DFT results

PBEsol run on Ta₃W₂Mo [No. 10] finished: K0 = 255 GPa
vdW-DF-C09 run on Mg₃PtGa₃Ge₂ [No. 189], arsenic-for-germanium substitution, 8.33% As (remark: doubtful) finished: density of states N(E) averaged over approximately EF ± 0.4 eV = 0.225 states/eV per atom
BEEF-vdW run on Cd₃Ga₂GeO₈ [No. 8], neutral gallium antisite on the cadmium site (site 1 of 3), 28-atom cell, from the pure elements finished: E_f = -2.06 eV
r2SCAN run on HgBiAs [No. 160], (112̄0)-oriented surface, 4.0 Å film (remark: doubtful) finished: density of states N(E) averaged over approximately EF ± 0.2 eV = 0.480 states/eV per atom
r2SCAN run on MgTiIrPt [No. 119], (100)-oriented surface, 6.2 Å film finished: work function = 4.43 eV
HSE06 run on SrIrCoB₂ [No. 119], (100)-oriented surface, 7.5 Å film (remark: doubtful) finished: density of states N(E) averaged over approximately EF ± 0.2 eV = 0.291 states/eV per atom
r2SCAN run on Mg₄PdAg₂ [No. 166], neutral missing magnesium atom (7-fold site), 28-atom cell finished: density of states N(E) averaged over approximately EF ± 0.4 eV = 0.343 states/eV per atom
SevenNet-l3i5 (machine-learned potential) run on ordered In₀.₅Ga₀.₅AlO₃ [No. 160], silicon-for-indium substitution, 1 in 4 finished: ΔE_sub = -1.91 eV
PET-OMAD-S (machine-learned potential) run on Sc₅AsSe₄ [No. 71] finished: G_Hill = 45.79 GPa, E_Hill = 117.7 GPa, Hill-averaged Poisson ratio = 0.285, longitudinal acoustic velocity (polycrystalline average) = 5.410 km s⁻¹, S-wave velocity of the polycrystalline material = 2.968 km s⁻¹, elastic-constant Debye temperature TD = 365.0 K
HSE06 run on MnHgTe₂ [No. 166], (112̄0)-oriented surface, 3.8 Å film finished: electron affinity (EA) = 4.00 eV
r2SCAN run on Rh8Co [I4/mmm], (001) surface, 7.5 Å film (remark: not the ground state) finished: magnetic moment = 0.69 μB/atom
SOGGA run on Ir3Zn2 [R-3m], (10-11) surface, 4.7 Å film finished: density of states N(E) averaged over approximately EF ± 0.2 eV = 1.334 states/eV per atom
HSE06 run on Co₂Ag₃Al₃ [No. 8], (010)-oriented surface, 4.3 Å film finished: magnetic moment = 0.47 μB/atom
rev-vdW-DF2 run on hafnium molybdate [No. 12] finished: volume per atom = 14.8 Å3/atom
rev-vdW-DF2 run on Au₆In₃Sb₂ [No. 14], (001)-oriented surface, 9.8 Å film (remark: doubtful: the cells may differ in a second way, such as a distortion that only some of them made, so their differences needn't come from the stated change) finished: work function = 4.60 eV
r²SCAN+rVV10 run on Ag2TeI4 [I4/m], (100) surface, 12.0 Å film finished: theoretical band gap Eg = 1.21 eV